Computed values

α-As2Te3, I dopant on a Te site, on the 4i site with 3 As neighbours at a mean 2.82 Å | r2SCAN+rVV10 | distance between I and its nearest neighbor As in the +1 charge state: 2.72 angstrom | off-centre displacement of the I atom at charge +1: 0.08 angstrom | distance between I and its nearest neighbor As in the -1 charge state: 3.05 angstrom | off-centre displacement of the I atom at charge -1: 0.12 angstrom